At the rev-vdW-DF2 level, the reaction NH3* + F* → NH2* + HF* on Ir(211) precovered with 12.8 F per nm² (1.09 nm² cell) (remark: this method missed its lab check on clean surfaces' barriers; it binds differently on the clean surface) shows an energy of the transition state less that on the clean surface, both relative to the gas of 0.55 eV.
At the r2SCAN+rVV10//rev-vdW-DF2 level, CH3CH2OH* → CH2CH2OH* + H* on acac-precovered Rh(111) (1.9 acac/nm²) (1.57 nm² cell, acac: acetylacetonate) (remark: the same calculation in rev-vdW-DF2 missed its lab check on clean surfaces' barriers; the slab's lower magnetic state isn't used; the clean surface's cell may differ in width) shows an energy of the transition state less that on the clean surface, both relative to the gas of -0.08 eV.
According to rev-vdW-DF2, the reaction Si2Cl6* → 2 SiCl3* on Si-terminated NbSi2(10-12) precovered with 16.9 Nb per nm² (1.53 nm² cell) (remark: this method missed its lab check on clean surfaces' barriers; the surface itself rearranges; the layer rearranges into a lower form than its reference; the layer is metastable; the clean surface's value is doubtful; only an estimate, as no saddle converged; a reactant or product has no intact minimum) has an energy of the transition state less that on the clean surface, both relative to the gas of -1.68 eV.
According to optB88-vdW//rev-vdW-DF2, Ti(CH3)Cl3* → TiCl3* + CH3* on silicon-terminated C54-TiSi2(111) with 10.3 preadsorbed Cl/nm² (simulation cell of 1.36 nm² in the surface plane) (remark: the same calculation in rev-vdW-DF2 missed its lab check on clean surfaces' barriers; the layer has a lower arrangement that the search missed; the surface itself rearranges; counts from the reactant's rearranged layer; may include a further rebuilding of the surface; it binds differently on the clean surface) has an energy of the transition state less that on the clean surface, both relative to the gas of 1.47 eV.
At the RPBE//rev-vdW-DF2 level, Si2Cl6* → SiCl2SiCl3* + Cl* on Co-precovered, Si-terminated CoSi2(111) (5.4 Co/nm²) (simulation cell of 1.12 nm² in the surface plane) (remark: the saddle is mainly another motion than the bond's breaking; it binds differently on the clean surface) shows an energy of the transition state less that on the clean surface, both relative to the gas of -1.13 eV.
At the RPBE//rev-vdW-DF2 level, cleavage of Si2Cl6* into SiCl2SiCl3* and Cl* on CoSi(100) with Co/Si termination and 1.9 preadsorbed EtCp per nm² (simulation cell of 1.56 nm² in the surface plane) (remark: the clean surface's cell may differ in width) shows an energy of the transition state less that on the clean surface, both relative to the gas of 0.48 eV.
At the optB88-vdW//rev-vdW-DF2 level, the reaction ScCp2Cl* → ScCpCl* + (Cp)* on Al/Sc-terminated Al3Sc(111) precovered with 10.3 H per nm² (simulation cell of 2.03 nm² in the surface plane) (remark: the same calculation in rev-vdW-DF2 missed its lab check on clean surfaces' barriers; DFT didn't follow the whole path; the clean surface's value is doubtful; it binds differently on the clean surface) shows an energy of the transition state less that on the clean surface, both relative to the gas of 0.89 eV.
At the r2SCAN+rVV10//rev-vdW-DF2 level, the surface step SiH3CH3* → SiH2CH3* + H* on the Ni termination of δ-Ni2Si(100) (cell axes b < a < c) covered beforehand with 7.6 CH3 per nm² (simulation cell of 1.05 nm² in the surface plane) (remark: the same calculation in rev-vdW-DF2 missed its lab check on clean surfaces' barriers; the layer rearranges into a higher form than its reference, and a lower one may exist; the search may have missed a lower arrangement of the layer; getting through the layer probably has a higher barrier; it binds differently on the clean surface) shows an energy of the transition state less that on the clean surface, both relative to the gas of 1.95 eV.
At the RPBE//rev-vdW-DF2 level, SiH4* → SiH3* + H* on Mo(321) precovered with 5.4 Si/nm² (simulation cell of 1.11 nm² in the surface plane) (remark: the clean surface's value is doubtful) shows an energy of the transition state less that on the clean surface, both relative to the gas of 0.68 eV.
At the optB88-vdW//rev-vdW-DF2 level, the reaction Al(C2H5)3* → Al(C2H5)2* + C2H5* on Al/Ni-terminated NiAl(110) precovered with 1.2 acac per nm² (1.64 nm² cell, acac: acetylacetonate) (remark: the same calculation in rev-vdW-DF2 missed its lab check on clean surfaces' barriers; the clean surface's cell may differ in width) shows an energy of the transition state less that on the clean surface, both relative to the gas of -0.04 eV.
According to RPBE//rev-vdW-DF2, the reaction Si3H8* → SiH3SiH2* + SiH3* on Si-terminated IrSi(011) (axes b < a < c) precovered with 8.9 Cl per nm² (simulation cell of 1.57 nm² in the surface plane) (remark: only an estimate, as no saddle converged; it binds differently on the clean surface; the clean surface's value is doubtful) has an energy of the transition state less that on the clean surface, both relative to the gas of 2.38 eV.
According to r2SCAN+rVV10//rev-vdW-DF2, the reaction SiH4* → SiH3* + H* on Si-terminated tetragonal WSi2(112) precovered with 18.5 W per nm² (1.24 nm² cell) (remark: the same calculation in rev-vdW-DF2 missed its lab check on clean surfaces' barriers; the surface itself rearranges; the layer rearranges into a higher form than its reference, and a lower one may exist; the layer is metastable; only an estimate, as no saddle converged; it binds differently on the clean surface) has an energy of the transition state less that on the clean surface, both relative to the gas of -2.85 eV.
At the r2SCAN+rVV10//rev-vdW-DF2 level, the reaction SiCl4* → SiCl3* + Cl* on Ru/Si-terminated CsCl-type RuSi(110) precovered with 14.4 Si per nm² (0.97 nm² cell) (remark: the same calculation in rev-vdW-DF2 missed its lab check on clean surfaces' barriers; DFT didn't follow the whole path; the clean surface's value is doubtful; it binds differently on the clean surface) shows an energy of the transition state less that on the clean surface, both relative to the gas of 0.47 eV.
At the RPBE//rev-vdW-DF2 level, the reaction Ru(acac)2(CO)2* → Ru(acac)2(CO)* + CO* on Ru(0001) precovered with 3.8 NH per nm² (1.59 nm² cell, acac: acetylacetonate) shows an energy of the transition state less that on the clean surface, both relative to the gas of 0.75 eV.
According to RPBE//rev-vdW-DF2, TaF(ad) → Ta(ad) + F(ad) on the Al-terminated Al3Ta(110) slab pre-dosed with 9.3 C per nm² (simulation cell of 1.4 nm² in the surface plane) (remark: the layer has a lower arrangement that the search missed; the barrier may be too high, as the path starts above the reactants' lowest state; the saddle has no imaginary mode on a rigid slab; the surface itself rearranges; counts from the reactant's rearranged layer; the top may be too high, as its layer is in a higher form than the reactant's; the search may have missed a lower arrangement of the layer; may include a further rebuilding of the surface; the barrier may be too low, as DFT didn't follow the whole path) has an energy of the transition state less that on the clean surface, both relative to the gas of -1.62 eV.
According to RPBE//rev-vdW-DF2, Si2H6* → SiH3SiH2* + H* on Br-precovered, Si-terminated Mo3Si(110) (7.4 Br/nm²) (simulation cell of 1.35 nm² in the surface plane) (remark: the layer rearranges into a higher form than its reference, and a lower one may exist; it binds differently on the clean surface) has an energy of the transition state less that on the clean surface, both relative to the gas of 2.52 eV.